Computed values

Calculations on InPd4Bi3 [Imm2] with HSE06 hybrid DFT yield a volume of 21.7 Å3/atom. With DFT (PBEsol), we obtain for a cadmium substitutional on zinc in chalcopyrite ZnSnAs2 (1 out of 8) a substitution energy E_sub of 0.33 eV.